First-principles data

## gas-phase reaction between CrO2Cl2 and SiH2 yielding the insertion product CrO2(SiH2Cl)Cl
ωB97X-D3(BJ) results
remark: a species has a lower, rearranged form
298 K reaction entropy at 1 bar: -135.5 J/(mol K)
zero-point energy correction to the reaction enthalpy: 14.9 kJ/mol

## gaseous SiH3(OPh), name: (phenoxy)silane
ωB97M-V without VV10//ωB97X-D3(BJ) results
remark: not checked against measurements
mean static electronic polarizability ⟨α⟩: 15.0 Å³

## perovskite SrTiO3 with 1 Sc for Ti and 1 F for O in 8 formula units, lowest arrangement found, stress-free, space group Cm, pseudocubic axes a ≤ b ≤ c, single domain at 0 K and fixed strain
r²SCAN+rVV10 with PBEsol's Born charges and ε∞ results
remark: this method missed its lab check; a very soft mode makes the permittivity uncertain along one axis; the cell is polar, so this may be a frozen ferroelectric's response; omits the quantum motion that keeps real SrTiO3 non-polar
min. principal dielectric constant (static): 84.2
intermediate principal static dielectric constant: 198
static relative permittivity ε_r (maximum principal value): 451

## zinc blende SiC, platinum replacing silicon, charge state +2, free-carrier scattering neglected, defect concentration 1 × 10²⁰ cm⁻³
r²SCAN + T-matrix and Boltzmann transport results
remark: this method missed its lab check on dopants that give free carriers; the defect's scattering is probably a little low
κ_lat(200 K): 202 W/mK
κ_lat(400 K): 144 W/mK
κ_lat(600 K): 110 W/mK